crystal; symmetry; case; functional; result
InScO3; C2/m; -; MACE-MPA-0 (machine-learned potential); bulk modulus 143 GPa
orthorhombic PtMnTe2; Imm2, No. 44; -; PET-OMat-S (machine-learned potential); lowest optical phonon at the zone centre (negative if imaginary) 44.79 cm⁻¹
rhombohedral Co4NbTi; R-3m, No. 166; -; MACE-MPA-0 (machine-learned potential); volume 12.6 Å³ per atom
rhombohedral ordered Cd0.5Hg0.5S; R3m, No. 160; -0.5% uniaxial strain along [11-20]; Stillinger-Weber (force field); lowest optical phonon at the zone centre (negative if imaginary) 74.35 cm⁻¹